Simulation summary

the dissociation of HfCl$_3$(NH$_3$) into HfCl$_2$(NH$_3$) and Cl in the gas phase was studied in ωB97M-V//ωB97X-D3(BJ) (remark: not checked against measurements; spin-contaminated), where its BDE at 0 K equals 5.31 eV. Within B2GP-PLYP-D3(BJ)//ωB97X-D3(BJ), the gas-phase dissociation MoCp(OMe)2 → MoCp(OMe) + OCH3 (remark: not checked against measurements) is found to have a BDE at 0 K of 3.23 eV. Within CCSD(T)//ωB97X-D3(BJ), the gas-phase dissociation CF3CF=CH2 → CF3 + CH2=CF (parent molecule: 2,3,3,3-tetrafluoropropene) (remark: not checked against measurements) is found to have a BDE at 0 K of 4.61 eV. the gas-phase dissociation ZnMe(OEt) → ZnMe + OEt was studied in PBE0-D3(BJ)//ωB97X-D3(BJ) (remark: not checked against measurements; a structure keeps a stray imaginary mode), where its BDE at 0 K equals 3.49 eV. the gas-phase dissociation Al(O)H → AlO + H was studied in CCSD(T)//ωB97X-D3(BJ) (remark: not checked against measurements), where its BDE at 0 K equals 3.16 eV. Within B2GP-PLYP-D3(BJ)//ωB97X-D3(BJ), the dissociation of ClNO into NCl and O in the gas phase (remark: not checked against measurements) is found to have a BDE at 0 K of 5.19 eV. the gas-phase dissociation HfEt(NMe2) → Hf(NMe2) + C2H5 was studied in B2GP-PLYP-D3(BJ)//ωB97X-D3(BJ) (remark: not checked against measurements; the spin-orbit correction may lower a closed shell slightly too much), where its BDE at 0 K equals 2.81 eV. Within ωB97M-V//ωB97X-D3(BJ), the gas-phase dissociation GaMe2(CF3) → GaMe(CF3) + CH3 (remark: not checked against measurements) is found to have a BDE at 0 K of 3.28 eV.